bare Mo(110) versus amorphous Si3N4 with 4.3 NH2 and 4.3 NH per nm², initial uptake of Mo(CO)6 after the inhibitor benzenethiol (100 Pa; a full layer wherever it stays), precursor pressure at the surface 10 Pa by transition-state theory on r²SCAN+rVV10 (no better than guessing on published processes) (remark: this method missed its lab check on sticking probabilities; first steps on ideal surfaces, not a film's selectivity; one patch of a glass that a learned potential made; the slab has a lower form; this approach missed its lab check on selectivity; uptake on Mo(110) may be too high) → log10[uptake rate on Mo(110) / uptake rate on Si3N4] at 150 °C 5.6, log10[uptake rate on Mo(110) / uptake rate on Si3N4] at 250 °C 3.9, log10[uptake rate on Mo(110) / uptake rate on Si3N4] at 350 °C 2.7